crystal & space group & system & functional & remark & result \\
\hline
rhombohedral Ta₃C₂ & R3̄c & - & r2SCAN & - & room-temperature resistivity 56.4 μΩ-cm \\
tetragonal ordered Sc₀.₂₅Ga₀.₅Al₀.₂₅N & I4̄ & - & GAM & - & hole effective mass (harmonic mean over directions) 2.793 mₑ \\
orthorhombic NaIn₂I₃ & Immm & -4.5% (010) biaxial strain, out-of-plane dimension fixed & PBEsol & without LO-TO splitting & highest-frequency Γ mode without LO–TO splitting 177 cm⁻¹ \\
trigonal WTiSi₃C₅ & P3m1 & -2.4% axial strain in the [112̄0] direction & r²SCAN+D3(BJ)-ATM+SOC & - & volume 11.2 Å³/atom \\